Calculated properties

* CsGaSi3P4 in P2_1/m, No. 11, (0 0 1) face: r2SCAN+rVV10 ionization potential (semilocal DFT) 1.56 eV, electron affinity χ from a semilocal functional -0.04 eV
* Ba2ZnGaAsO3 in P4/nmm, No. 129, (0 0 1) face: r2SCAN+rVV10 ionization potential (semilocal DFT) 1.85 eV, electron affinity χ from a semilocal functional 1.56 eV